Relaxed structures from a DFT study of Ru(EtCp)2 adsorbed on fluorinated anatase TiO2(101), with 5.2 terminal F and 5.2 bridging F per nm²

They can include metastable forms and reference structures, such as a clean host or a free molecule. Learned potentials proposed many of the starting structures, and made any amorphous part.

A slab (C14F24H18O84RuTi48), relaxed in r2SCAN+rVV10 with the first 42 atoms held:
189
Lattice="11.3252 0 0 0 10.2475 0 0 0 39" pbc="T T F"
F 3.767 3.546 5.002
F 7.538 3.544 5.002
F 11.314 3.545 5
F 1.879 8.669 5.002
F 5.65 8.667 5.001
F 9.429 8.669 5.001
F 3.764 1.224 6.089
F 7.542 1.224 6.09
F 11.317 1.224 6.089
F 1.877 6.347 6.089
F 5.652 6.347 6.089
F 9.429 6.348 6.089
Ti 3.766 3.128 6.697
Ti 7.542 3.128 6.697
Ti 11.317 3.127 6.695
Ti 1.878 8.25 6.697
Ti 5.652 8.25 6.696
Ti 9.428 8.251 6.696
O 1.878 3.411 6.979
O 5.653 3.412 6.982
O 9.428 3.411 6.98
O 3.765 8.535 6.982
O 7.541 8.535 6.98
O 11.316 8.536 6.98
O 3.765 4.921 7.495
O 7.541 4.921 7.494
O 11.316 4.92 7.494
O 1.878 10.044 7.495
O 5.653 10.044 7.493
O 9.428 10.045 7.494
Ti 3.766 0.142 7.724
Ti 7.541 0.141 7.724
Ti 11.317 0.142 7.724
Ti 1.879 5.265 7.725
Ti 5.654 5.265 7.725
Ti 9.43 5.266 7.725
O 3.767 1.957 8.402
O 7.542 1.957 8.403
O 11.316 1.958 8.403
O 1.879 7.081 8.402
O 5.655 7.081 8.403
O 9.43 7.081 8.403
O 1.878 4.924 9.571
O 5.653 4.924 9.571
O 9.429 4.924 9.571
O 3.766 10.048 9.57
O 7.541 10.048 9.57
O 11.316 10.048 9.571
Ti 3.766 1.677 10.265
Ti 7.541 1.678 10.265
Ti 11.316 1.678 10.265
Ti 1.879 6.801 10.266
Ti 5.654 6.801 10.266
Ti 9.429 6.802 10.266
O 1.878 2.023 10.465
O 5.653 2.023 10.465
O 9.428 2.023 10.465
O 3.766 7.146 10.464
O 7.542 7.147 10.465
O 11.317 7.147 10.465
O 3.766 3.507 11.037
O 7.541 3.507 11.036
O 11.316 3.507 11.037
O 1.879 8.631 11.035
O 5.654 8.631 11.036
O 9.429 8.631 11.036
Ti 1.878 3.858 11.217
Ti 5.653 3.857 11.215
Ti 9.428 3.858 11.214
Ti 3.766 8.981 11.216
Ti 7.541 8.981 11.215
Ti 11.317 8.981 11.215
O 3.765 0.59 11.909
O 7.54 0.59 11.909
O 11.316 0.59 11.91
O 1.879 5.714 11.91
O 5.655 5.714 11.909
O 9.431 5.714 11.91
O 1.877 3.556 13.104
O 5.653 3.556 13.102
O 9.427 3.556 13.103
O 3.766 8.679 13.102
O 7.543 8.679 13.102
O 11.317 8.679 13.104
Ti 3.765 0.287 13.774
Ti 7.539 0.289 13.773
Ti 11.316 0.289 13.774
Ti 1.88 5.411 13.775
Ti 5.654 5.413 13.774
Ti 9.43 5.414 13.775
O 1.878 0.641 13.975
O 5.652 0.643 13.972
O 9.427 0.641 13.973
O 3.767 5.765 13.973
O 7.543 5.765 13.974
O 11.318 5.766 13.975
O 3.764 2.121 14.554
O 7.54 2.121 14.555
O 11.315 2.121 14.553
O 1.88 7.245 14.556
O 5.654 7.245 14.552
O 9.43 7.245 14.557
Ti 1.878 2.465 14.738
Ti 5.651 2.467 14.736
Ti 9.427 2.467 14.731
Ti 3.767 7.588 14.741
Ti 7.542 7.588 14.736
Ti 11.319 7.59 14.738
O 1.882 4.35 15.439
O 5.653 4.354 15.435
O 9.434 4.35 15.436
O 3.768 9.472 15.434
O 7.534 9.473 15.434
O 11.315 9.476 15.436
O 1.874 2.193 16.623
O 5.648 2.199 16.619
O 9.428 2.195 16.62
O 3.769 7.315 16.623
O 7.539 7.317 16.622
O 11.322 7.32 16.626
Ti 1.884 4.031 17.263
Ti 5.654 4.038 17.261
Ti 9.433 4.038 17.261
Ti 3.766 9.152 17.258
Ti 7.532 9.156 17.256
Ti 11.317 9.158 17.259
O 3.768 4.371 17.524
O 7.545 4.375 17.509
O 11.321 4.373 17.518
O 1.877 9.494 17.509
O 5.65 9.488 17.521
O 9.426 9.497 17.503
O 3.765 0.76 18.019
O 7.53 0.758 18.023
O 1.883 5.881 18.045
O 5.657 5.883 18.047
O 9.435 5.884 18.033
O 11.315 0.754 18.059
Ti 1.884 1.04 18.304
Ti 9.422 1.045 18.277
Ti 5.648 1.05 18.297
Ti 3.77 6.168 18.323
Ti 7.547 6.165 18.303
Ti 11.324 6.167 18.306
F 1.87 2.938 18.924
F 9.436 2.946 18.92
F 5.668 2.952 18.916
F 3.759 8.072 18.925
F 7.556 8.072 18.924
F 11.31 8.075 18.925
F 1.914 0.611 20.017
F 9.367 0.625 19.996
F 5.625 0.655 20.015
F 7.566 5.75 20.017
F 3.771 5.764 20.034
F 11.316 5.769 20.025
H 9.611 8.304 20.715
H 7.362 9.668 21.157
H 0.012 1.291 21.306
H 6.293 7.372 21.264
H 5.133 8.678 21.544
H 10.194 3.88 21.575
H 8.566 1.995 21.822
C 9.536 8.16 21.782
C 6.013 8.175 21.946
H 8.604 4.48 22.042
C 7.161 9.178 22.11
H 0.16 7.196 22.293
C 11.231 1.136 22.366
C 9.452 3.88 22.376
C 10.533 7.584 22.622
C 8.415 8.53 22.592
C 9.009 2.452 22.711
H 6.86 9.963 22.811
H 5.747 7.721 22.903
H 1.723 10.186 22.858
C 0.815 0.415 23.193
C 10.159 1.622 23.181
H 9.899 4.368 23.245
Ru 10.21 9.651 23.244
H 8.236 2.466 23.484
C 8.738 8.194 23.946
C 10.039 7.605 23.964
C 0.303 0.434 24.529
C 10.405 1.175 24.518
H 10.559 7.242 24.838
H 8.098 8.35 24.802
H 9.776 1.376 25.372
H 0.757 10.221 25.392

A slab (C14F24H18O84RuTi48), relaxed in r2SCAN+rVV10 with the first 42 atoms held:
189
Lattice="11.3252 0 0 0 10.2475 0 0 0 39" pbc="T T F"
F 3.767 3.546 5.002
F 7.538 3.544 5.002
F 11.314 3.545 5
F 1.879 8.669 5.002
F 5.65 8.667 5.001
F 9.429 8.669 5.001
F 3.764 1.224 6.089
F 7.542 1.224 6.09
F 11.317 1.224 6.089
F 1.877 6.347 6.089
F 5.652 6.347 6.089
F 9.429 6.348 6.089
Ti 3.766 3.128 6.697
Ti 7.542 3.128 6.697
Ti 11.317 3.127 6.695
Ti 1.878 8.25 6.697
Ti 5.652 8.25 6.696
Ti 9.428 8.251 6.696
O 1.878 3.411 6.979
O 5.653 3.412 6.982
O 9.428 3.411 6.98
O 3.765 8.535 6.982
O 7.541 8.535 6.98
O 11.316 8.536 6.98
O 3.765 4.921 7.495
O 7.541 4.921 7.494
O 11.316 4.92 7.494
O 1.878 10.044 7.495
O 5.653 10.044 7.493
O 9.428 10.045 7.494
Ti 3.766 0.142 7.724
Ti 7.541 0.141 7.724
Ti 11.317 0.142 7.724
Ti 1.879 5.265 7.725
Ti 5.654 5.265 7.725
Ti 9.43 5.266 7.725
O 3.767 1.957 8.402
O 7.542 1.957 8.403
O 11.316 1.958 8.403
O 1.879 7.081 8.402
O 5.655 7.081 8.403
O 9.43 7.081 8.403
O 1.878 4.924 9.57
O 5.653 4.924 9.571
O 9.429 4.924 9.571
O 3.766 10.048 9.57
O 7.54 10.048 9.57
O 11.316 10.048 9.57
Ti 3.767 1.677 10.265
Ti 7.541 1.678 10.265
Ti 11.316 1.678 10.265
Ti 1.879 6.801 10.265
Ti 5.654 6.801 10.265
Ti 9.429 6.802 10.266
O 1.879 2.023 10.465
O 5.654 2.023 10.465
O 9.429 2.023 10.466
O 3.766 7.147 10.464
O 7.541 7.146 10.465
O 11.316 7.147 10.465
O 3.766 3.507 11.036
O 7.541 3.507 11.036
O 11.316 3.507 11.036
O 1.878 8.631 11.035
O 5.654 8.631 11.036
O 9.429 8.631 11.035
Ti 1.879 3.857 11.217
Ti 5.654 3.857 11.218
Ti 9.429 3.857 11.216
Ti 3.766 8.981 11.216
Ti 7.541 8.982 11.215
Ti 11.316 8.981 11.215
O 3.767 0.59 11.91
O 7.541 0.59 11.909
O 11.317 0.59 11.909
O 1.879 5.714 11.909
O 5.653 5.714 11.91
O 9.429 5.714 11.909
O 1.878 3.556 13.102
O 5.654 3.556 13.104
O 9.428 3.556 13.103
O 3.765 8.68 13.103
O 7.542 8.68 13.102
O 11.315 8.679 13.102
Ti 3.767 0.288 13.774
Ti 7.541 0.29 13.774
Ti 11.316 0.289 13.774
Ti 1.878 5.413 13.773
Ti 5.653 5.411 13.774
Ti 9.428 5.414 13.774
O 1.879 0.641 13.974
O 5.654 0.642 13.974
O 9.429 0.642 13.974
O 3.765 5.764 13.974
O 7.541 5.765 13.974
O 11.316 5.766 13.973
O 3.767 2.122 14.553
O 7.542 2.122 14.555
O 11.316 2.121 14.553
O 1.878 7.246 14.553
O 5.653 7.245 14.552
O 9.428 7.245 14.555
Ti 1.88 2.463 14.739
Ti 5.654 2.465 14.742
Ti 9.429 2.467 14.736
Ti 3.766 7.588 14.74
Ti 7.54 7.59 14.735
Ti 11.316 7.59 14.737
O 1.877 4.352 15.435
O 5.653 4.351 15.437
O 9.43 4.352 15.436
O 3.771 9.473 15.436
O 7.539 9.474 15.434
O 11.317 9.474 15.434
O 1.881 2.195 16.619
O 5.652 2.196 16.624
O 9.428 2.198 16.623
O 3.765 7.316 16.622
O 7.536 7.319 16.62
O 11.317 7.32 16.622
Ti 1.879 4.032 17.256
Ti 5.65 4.032 17.261
Ti 9.428 4.04 17.261
Ti 3.77 9.153 17.26
Ti 7.538 9.162 17.26
Ti 11.32 9.163 17.26
O 3.765 4.372 17.515
O 7.539 4.375 17.515
O 11.317 4.373 17.519
O 1.883 9.495 17.508
O 5.654 9.495 17.519
O 9.43 9.501 17.506
O 3.77 0.758 18.042
O 7.54 0.761 18.037
O 11.32 0.762 18.035
O 1.877 5.881 18.044
O 5.649 5.882 18.044
O 9.427 5.884 18.035
Ti 1.886 1.037 18.311
Ti 5.653 1.045 18.321
Ti 9.428 1.045 18.29
Ti 3.765 6.166 18.317
Ti 7.537 6.175 18.295
Ti 11.317 6.174 18.299
F 1.886 2.941 18.918
F 5.656 2.947 18.925
F 9.438 2.953 18.922
F 3.765 8.066 18.922
F 7.551 8.077 18.915
F 11.316 8.079 18.918
F 1.876 0.6 20.016
F 5.659 0.629 20.029
F 9.439 0.645 20.011
F 3.745 5.741 20.028
F 7.537 5.776 20.016
F 11.302 5.777 20.022
H 11.311 2.586 20.731
H 1.787 4.508 21.306
H 7.202 3.79 21.425
H 8.478 2.578 21.529
H 9.095 5.299 21.615
C 0.508 2.707 21.668
H 6.815 2.154 21.95
C 7.566 2.942 22.007
C 1.46 3.724 21.972
H 11.3 10.104 22.297
H 9.876 0.847 22.387
C 9.428 5.236 22.637
H 11.048 6.771 22.712
C 0.365 1.858 22.813
C 10.822 0.645 22.894
C 10.464 6.023 23.226
C 1.882 3.534 23.323
Ru 11.066 3.936 23.29
C 7.828 3.337 23.456
C 8.918 4.346 23.633
C 1.202 2.391 23.844
H 6.909 3.752 23.892
H 2.591 4.148 23.857
H 8.067 2.453 24.055
C 10.571 0.143 24.309
H 9.894 9.536 24.296
C 10.605 5.624 24.592
H 1.315 1.989 24.838
C 9.663 4.58 24.839
H 0.172 10.074 24.792
H 10.121 0.924 24.927
H 11.304 6.031 25.306
H 9.517 4.066 25.777

A slab (C14F24H18O84RuTi48), relaxed in r2SCAN+rVV10 with the first 42 atoms held:
189
Lattice="11.3252 0 0 0 10.2475 0 0 0 39" pbc="T T F"
F 3.767 3.546 5.002
F 7.538 3.544 5.002
F 11.314 3.545 5
F 1.879 8.669 5.002
F 5.65 8.667 5.001
F 9.429 8.669 5.001
F 3.764 1.224 6.089
F 7.542 1.224 6.09
F 11.317 1.224 6.089
F 1.877 6.347 6.089
F 5.652 6.347 6.089
F 9.429 6.348 6.089
Ti 3.766 3.128 6.697
Ti 7.542 3.128 6.697
Ti 11.317 3.127 6.695
Ti 1.878 8.25 6.697
Ti 5.652 8.25 6.696
Ti 9.428 8.251 6.696
O 1.878 3.411 6.979
O 5.653 3.412 6.982
O 9.428 3.411 6.98
O 3.765 8.535 6.982
O 7.541 8.535 6.98
O 11.316 8.536 6.98
O 3.765 4.921 7.495
O 7.541 4.921 7.494
O 11.316 4.92 7.494
O 1.878 10.044 7.495
O 5.653 10.044 7.493
O 9.428 10.045 7.494
Ti 3.766 0.142 7.724
Ti 7.541 0.141 7.724
Ti 11.317 0.142 7.724
Ti 1.879 5.265 7.725
Ti 5.654 5.265 7.725
Ti 9.43 5.266 7.725
O 3.767 1.957 8.402
O 7.542 1.957 8.403
O 11.316 1.958 8.403
O 1.879 7.081 8.402
O 5.655 7.081 8.403
O 9.43 7.081 8.403
O 1.878 4.924 9.571
O 5.653 4.924 9.571
O 9.429 4.924 9.571
O 3.767 10.048 9.571
O 7.54 10.048 9.571
O 11.316 10.048 9.57
Ti 3.767 1.678 10.265
Ti 7.541 1.677 10.265
Ti 11.316 1.678 10.265
Ti 1.879 6.802 10.266
Ti 5.654 6.801 10.266
Ti 9.429 6.801 10.266
O 1.879 2.024 10.464
O 5.654 2.023 10.465
O 9.429 2.023 10.465
O 3.767 7.147 10.464
O 7.541 7.146 10.465
O 11.317 7.146 10.465
O 3.766 3.507 11.037
O 7.541 3.507 11.037
O 11.316 3.507 11.037
O 1.879 8.631 11.035
O 5.654 8.63 11.036
O 9.429 8.631 11.035
Ti 1.879 3.858 11.214
Ti 5.654 3.858 11.217
Ti 9.428 3.858 11.216
Ti 3.767 8.981 11.215
Ti 7.541 8.981 11.216
Ti 11.316 8.981 11.215
O 3.766 0.59 11.909
O 7.541 0.59 11.909
O 11.317 0.59 11.909
O 1.881 5.714 11.91
O 5.654 5.714 11.911
O 9.429 5.714 11.91
O 1.879 3.556 13.104
O 5.653 3.555 13.105
O 9.428 3.556 13.104
O 3.766 8.68 13.103
O 7.541 8.679 13.103
O 11.317 8.679 13.101
Ti 3.767 0.29 13.773
Ti 7.542 0.288 13.773
Ti 11.316 0.29 13.772
Ti 1.879 5.414 13.775
Ti 5.655 5.411 13.775
Ti 9.429 5.412 13.775
O 1.879 0.643 13.974
O 5.654 0.642 13.974
O 9.429 0.644 13.972
O 3.767 5.765 13.976
O 7.542 5.764 13.975
O 11.317 5.766 13.973
O 3.766 2.121 14.556
O 7.541 2.121 14.555
O 11.316 2.122 14.556
O 1.879 7.245 14.556
O 5.654 7.245 14.555
O 9.429 7.245 14.553
Ti 1.878 2.468 14.732
Ti 5.654 2.465 14.739
Ti 9.428 2.467 14.738
Ti 3.768 7.589 14.736
Ti 7.542 7.589 14.739
Ti 11.316 7.588 14.736
O 5.657 4.349 15.439
O 1.878 4.353 15.438
O 9.432 4.353 15.438
O 3.769 9.476 15.435
O 7.544 9.474 15.435
O 11.313 9.473 15.431
O 1.879 2.197 16.621
O 5.654 2.193 16.625
O 9.425 2.198 16.622
O 3.768 7.32 16.624
O 7.542 7.318 16.623
O 11.314 7.318 16.622
Ti 1.88 4.04 17.263
Ti 5.659 4.031 17.263
Ti 9.429 4.037 17.262
Ti 3.77 9.158 17.256
Ti 7.543 9.153 17.258
Ti 11.311 9.16 17.253
O 3.769 4.374 17.515
O 7.543 4.369 17.523
O 11.319 4.375 17.522
O 1.881 9.498 17.502
O 5.655 9.498 17.509
O 9.427 9.491 17.518
O 7.543 0.76 18.034
O 11.31 0.76 18.018
O 1.881 5.884 18.045
O 5.658 5.882 18.04
O 9.429 5.885 18.041
O 3.767 0.755 18.057
Ti 1.877 1.046 18.277
Ti 5.661 1.042 18.308
Ti 9.427 1.05 18.302
Ti 3.774 6.165 18.304
Ti 7.544 6.168 18.319
Ti 11.318 6.171 18.307
F 1.89 2.946 18.922
F 5.643 2.941 18.925
F 9.439 2.95 18.92
F 0.012 8.082 18.919
F 3.775 8.075 18.922
F 7.539 8.072 18.924
F 1.819 0.625 19.996
F 5.675 0.617 20.023
F 9.43 0.646 20.02
F 3.774 5.765 20.022
F 7.543 5.763 20.03
F 11.309 5.791 20.029
H 2.178 8.305 20.66
H 11.198 9.644 21.199
H 3.778 1.355 21.339
H 2.544 3.837 21.516
H 10.429 8.122 21.551
C 2.104 8.137 21.723
H 0.929 1.949 21.809
H 0.954 4.439 21.977
C 10.983 8.95 22.014
H 4.11 7.302 22.236
C 1.806 3.85 22.319
C 3.64 1.18 22.393
C 0.948 8.403 22.525
C 3.131 7.616 22.561
H 9.227 10.053 22.599
C 1.371 2.428 22.687
H 5.485 0.045 22.93
C 10.115 9.626 23.065
C 4.549 0.484 23.241
C 2.526 1.618 23.179
H 2.254 4.358 23.177
Ru 2.665 9.642 23.215
H 0.598 2.457 23.46
H 10.66 0.186 23.559
H 9.788 8.92 23.831
C 2.624 7.581 23.898
C 1.282 8.074 23.877
C 2.743 1.16 24.517
C 3.992 0.466 24.559
H 0.63 8.168 24.731
H 3.158 7.241 24.772
H 4.435 0.011 25.432
H 2.08 1.328 25.352

A slab (C14F24H18O84RuTi48), relaxed in r2SCAN+rVV10 with the first 42 atoms held:
189
Lattice="11.3252 0 0 0 10.2475 0 0 0 39" pbc="T T F"
F 3.767 3.546 5.002
F 7.538 3.544 5.002
F 11.314 3.545 5
F 1.879 8.669 5.002
F 5.65 8.667 5.001
F 9.429 8.669 5.001
F 3.764 1.224 6.089
F 7.542 1.224 6.09
F 11.317 1.224 6.089
F 1.877 6.347 6.089
F 5.652 6.347 6.089
F 9.429 6.348 6.089
Ti 3.766 3.128 6.697
Ti 7.542 3.128 6.697
Ti 11.317 3.127 6.695
Ti 1.878 8.25 6.697
Ti 5.652 8.25 6.696
Ti 9.428 8.251 6.696
O 1.878 3.411 6.979
O 5.653 3.412 6.982
O 9.428 3.411 6.98
O 3.765 8.535 6.982
O 7.541 8.535 6.98
O 11.316 8.536 6.98
O 3.765 4.921 7.495
O 7.541 4.921 7.494
O 11.316 4.92 7.494
O 1.878 10.044 7.495
O 5.653 10.044 7.493
O 9.428 10.045 7.494
Ti 3.766 0.142 7.724
Ti 7.541 0.141 7.724
Ti 11.317 0.142 7.724
Ti 1.879 5.265 7.725
Ti 5.654 5.265 7.725
Ti 9.43 5.266 7.725
O 3.767 1.957 8.402
O 7.542 1.957 8.403
O 11.316 1.958 8.403
O 1.879 7.081 8.402
O 5.655 7.081 8.403
O 9.43 7.081 8.403
O 1.878 4.924 9.57
O 5.653 4.924 9.571
O 9.429 4.924 9.57
O 3.766 10.048 9.571
O 7.54 10.047 9.57
O 11.316 10.048 9.57
Ti 3.767 1.677 10.265
Ti 7.542 1.677 10.265
Ti 11.316 1.677 10.265
Ti 1.878 6.802 10.265
Ti 5.654 6.801 10.265
Ti 9.428 6.8 10.266
O 1.879 2.022 10.465
O 5.654 2.022 10.465
O 9.429 2.022 10.466
O 3.766 7.146 10.464
O 7.541 7.146 10.465
O 11.316 7.146 10.465
O 3.766 3.507 11.035
O 7.541 3.507 11.034
O 11.317 3.507 11.035
O 1.879 8.631 11.035
O 5.654 8.63 11.036
O 9.429 8.631 11.035
Ti 1.879 3.856 11.215
Ti 5.654 3.856 11.216
Ti 9.429 3.857 11.217
Ti 3.766 8.981 11.215
Ti 7.541 8.981 11.216
Ti 11.316 8.981 11.215
O 3.766 0.589 11.91
O 7.542 0.589 11.909
O 11.318 0.589 11.909
O 1.879 5.713 11.908
O 5.654 5.713 11.91
O 9.428 5.713 11.91
O 1.88 3.555 13.102
O 5.654 3.554 13.101
O 9.429 3.554 13.102
O 3.765 8.678 13.102
O 7.541 8.679 13.103
O 11.316 8.678 13.102
Ti 3.768 0.287 13.775
Ti 7.543 0.287 13.774
Ti 11.316 0.288 13.774
Ti 1.877 5.413 13.771
Ti 5.654 5.411 13.774
Ti 9.428 5.41 13.774
O 1.879 0.64 13.976
O 5.654 0.639 13.973
O 9.43 0.64 13.973
O 3.766 5.763 13.974
O 7.541 5.764 13.975
O 11.315 5.765 13.973
O 3.767 2.12 14.553
O 7.542 2.12 14.552
O 11.317 2.12 14.554
O 1.878 7.245 14.551
O 5.653 7.244 14.554
O 9.428 7.244 14.555
Ti 1.879 2.463 14.736
Ti 5.655 2.463 14.737
Ti 9.429 2.464 14.741
Ti 3.766 7.588 14.735
Ti 7.541 7.588 14.74
Ti 11.315 7.589 14.737
O 5.656 4.346 15.433
O 9.428 4.347 15.435
O 1.873 4.353 15.435
O 3.77 9.471 15.436
O 7.544 9.476 15.438
O 11.315 9.473 15.434
O 1.88 2.196 16.621
O 5.658 2.19 16.62
O 9.428 2.192 16.624
O 3.76 7.314 16.622
O 7.539 7.32 16.62
O 11.319 7.319 16.622
Ti 1.874 4.035 17.253
Ti 5.656 4.033 17.258
Ti 9.426 4.033 17.261
Ti 3.769 9.155 17.261
Ti 7.545 9.153 17.262
Ti 11.316 9.161 17.26
O 3.763 4.375 17.504
O 7.54 4.362 17.519
O 11.316 4.375 17.516
O 1.882 9.496 17.509
O 5.656 9.494 17.515
O 9.43 9.495 17.52
O 3.768 0.756 18.037
O 11.32 0.759 18.037
O 5.657 5.882 18.023
O 9.421 5.885 18.019
O 7.544 0.757 18.052
O 1.877 5.874 18.073
Ti 1.882 1.038 18.302
Ti 5.657 1.043 18.302
Ti 9.43 1.045 18.314
Ti 3.77 6.166 18.296
Ti 7.541 6.165 18.314
Ti 11.308 6.174 18.302
F 1.882 2.941 18.915
F 5.636 2.947 18.917
F 9.44 2.951 18.922
F 0.006 8.081 18.916
F 3.762 8.065 18.922
F 7.541 8.064 18.921
F 1.883 0.635 20.023
F 5.64 0.637 20.021
F 9.457 0.653 20.031
F 3.814 5.735 20.012
F 7.537 5.744 20.021
F 11.245 5.793 20.018
H 2.062 4.245 20.792
H 1.916 7.107 21.196
H 0.13 2.439 21.335
H 6.132 2.627 21.592
H 4.971 3.953 21.601
H 4.075 1.341 21.697
C 1.526 4.147 21.72
C 0.503 3.196 22.008
C 5.821 3.522 22.133
H 6.641 4.238 22.09
C 2.155 7.348 22.232
H 2.907 8.137 22.23
H 3.635 5.817 22.516
H 1.983 0.04 22.75
C 3.725 1.435 22.712
H 1.244 7.726 22.702
C 1.722 4.969 22.873
C 2.682 6.109 22.965
C 2.617 0.735 23.278
Ru 2.186 2.859 23.345
C 0.078 3.41 23.356
C 5.46 3.193 23.576
C 4.288 2.275 23.723
H 10.647 2.845 23.878
C 0.834 4.498 23.891
H 2.875 6.344 24.015
H 6.321 2.722 24.069
H 5.262 4.11 24.141
C 2.486 1.136 24.645
C 3.506 2.098 24.914
H 0.744 4.909 24.885
H 1.742 0.786 25.343
H 3.676 2.596 25.857

A slab (C14F24H18O84RuTi48), relaxed in r2SCAN+rVV10 with the first 42 atoms held:
189
Lattice="11.3252 0 0 0 10.2475 0 0 0 39" pbc="T T F"
F 3.767 3.546 5.002
F 7.538 3.544 5.002
F 11.314 3.545 5
F 1.879 8.669 5.002
F 5.65 8.667 5.001
F 9.429 8.669 5.001
F 3.764 1.224 6.089
F 7.542 1.224 6.09
F 11.317 1.224 6.089
F 1.877 6.347 6.089
F 5.652 6.347 6.089
F 9.429 6.348 6.089
Ti 3.766 3.128 6.697
Ti 7.542 3.128 6.697
Ti 11.317 3.127 6.695
Ti 1.878 8.25 6.697
Ti 5.652 8.25 6.696
Ti 9.428 8.251 6.696
O 1.878 3.411 6.979
O 5.653 3.412 6.982
O 9.428 3.411 6.98
O 3.765 8.535 6.982
O 7.541 8.535 6.98
O 11.316 8.536 6.98
O 3.765 4.921 7.495
O 7.541 4.921 7.494
O 11.316 4.92 7.494
O 1.878 10.044 7.495
O 5.653 10.044 7.493
O 9.428 10.045 7.494
Ti 3.766 0.142 7.724
Ti 7.541 0.141 7.724
Ti 11.317 0.142 7.724
Ti 1.879 5.265 7.725
Ti 5.654 5.265 7.725
Ti 9.43 5.266 7.725
O 3.767 1.957 8.402
O 7.542 1.957 8.403
O 11.316 1.958 8.403
O 1.879 7.081 8.402
O 5.655 7.081 8.403
O 9.43 7.081 8.403
O 1.878 4.924 9.572
O 5.653 4.924 9.571
O 9.428 4.924 9.571
O 3.766 10.048 9.571
O 7.541 10.047 9.571
O 11.316 10.048 9.571
Ti 3.765 1.677 10.265
Ti 7.54 1.678 10.265
Ti 11.316 1.678 10.265
Ti 1.879 6.801 10.266
Ti 5.654 6.802 10.266
Ti 9.43 6.802 10.267
O 1.878 2.024 10.464
O 5.653 2.024 10.464
O 9.428 2.024 10.464
O 3.766 7.147 10.464
O 7.541 7.147 10.464
O 11.316 7.147 10.464
O 3.765 3.506 11.04
O 7.54 3.507 11.039
O 11.316 3.506 11.04
O 1.878 8.63 11.038
O 5.654 8.63 11.039
O 9.429 8.63 11.038
Ti 1.878 3.858 11.215
Ti 5.652 3.858 11.214
Ti 9.428 3.858 11.212
Ti 3.765 8.981 11.215
Ti 7.54 8.981 11.213
Ti 11.316 8.982 11.214
O 3.764 0.59 11.91
O 7.539 0.59 11.91
O 11.316 0.59 11.91
O 1.878 5.714 11.911
O 5.654 5.714 11.91
O 9.43 5.714 11.911
O 1.876 3.556 13.107
O 5.652 3.556 13.105
O 9.427 3.556 13.105
O 3.765 8.678 13.105
O 7.542 8.678 13.104
O 11.316 8.678 13.106
Ti 3.764 0.287 13.773
Ti 7.538 0.29 13.772
Ti 11.315 0.29 13.773
Ti 1.879 5.411 13.776
Ti 5.652 5.413 13.774
Ti 9.429 5.414 13.775
O 1.877 0.642 13.975
O 5.651 0.645 13.972
O 9.426 0.643 13.972
O 3.766 5.766 13.973
O 7.542 5.766 13.973
O 11.317 5.767 13.975
O 3.764 2.12 14.559
O 7.539 2.121 14.56
O 11.314 2.12 14.559
O 1.879 7.244 14.561
O 5.654 7.244 14.557
O 9.429 7.244 14.563
Ti 1.877 2.466 14.736
Ti 5.65 2.468 14.734
Ti 9.426 2.468 14.726
Ti 3.767 7.589 14.738
Ti 7.541 7.589 14.732
Ti 11.318 7.591 14.734
O 1.883 4.35 15.442
O 5.652 4.354 15.438
O 9.433 4.351 15.438
O 3.767 9.472 15.437
O 7.534 9.474 15.434
O 11.313 9.477 15.438
O 1.873 2.193 16.628
O 5.645 2.2 16.624
O 9.427 2.196 16.624
O 3.768 7.316 16.628
O 7.537 7.318 16.626
O 11.322 7.322 16.631
Ti 1.884 4.03 17.264
Ti 5.652 4.037 17.261
Ti 9.433 4.04 17.261
Ti 3.764 9.15 17.258
Ti 7.529 9.156 17.253
Ti 11.316 9.158 17.258
O 3.767 4.371 17.527
O 7.544 4.376 17.512
O 11.32 4.375 17.517
O 1.875 9.497 17.508
O 5.648 9.488 17.522
O 9.424 9.499 17.503
O 3.764 0.76 18.025
O 7.527 0.759 18.02
O 1.882 5.882 18.049
O 9.434 5.885 18.035
O 11.312 0.753 18.068
O 5.656 5.884 18.052
Ti 1.884 1.042 18.298
Ti 9.419 1.048 18.266
Ti 5.646 1.053 18.294
Ti 0 6.169 18.299
Ti 3.769 6.17 18.321
Ti 7.545 6.167 18.296
F 1.865 2.939 18.93
F 9.44 2.949 18.924
F 5.668 2.952 18.921
F 3.756 8.075 18.93
F 7.558 8.077 18.928
F 11.31 8.079 18.93
F 1.914 0.613 20.018
F 9.347 0.633 19.994
F 5.63 0.657 20.018
F 3.77 5.771 20.037
F 7.566 5.764 20.019
F 11.313 5.778 20.026
H 9.619 8.34 20.643
H 7.357 9.65 21.102
H 11.313 1.38 21.205
H 6.309 7.346 21.283
H 10.149 3.947 21.487
H 5.15 8.655 21.544
C 9.563 8.199 21.71
H 8.553 2.05 21.788
C 6.036 8.165 21.948
H 8.573 4.537 22
C 7.181 9.178 22.068
H 0.215 7.284 22.195
C 11.231 1.22 22.266
C 9.434 3.945 22.31
C 10.585 7.651 22.539
C 8.447 8.543 22.533
H 1.735 0.024 22.705
C 9.011 2.516 22.665
H 6.89 9.974 22.761
H 5.786 7.737 22.921
C 0.836 0.497 23.069
C 10.183 1.703 23.109
H 9.905 4.438 23.165
Ru 10.239 9.714 23.165
H 8.258 2.527 23.457
C 10.109 7.666 23.888
C 8.794 8.226 23.885
C 0.355 0.511 24.416
C 10.456 1.249 24.437
H 8.161 8.37 24.748
H 10.647 7.318 24.756
H 0.829 0.048 25.267
H 9.847 1.448 25.306
